Simulation summary

TiRuO4 in Cmmm; r2SCAN, with a whole hole (remark: may be 1 to 2 eV off in a magnet with no gap); O K-edge first-peak energy with a full core hole: 530.7 eV; O K-edge energy at the first inflection point (full core hole): 529.3 eV; O K-edge XAS energy at maximum intensity, E_max (FCH): 533.2 eV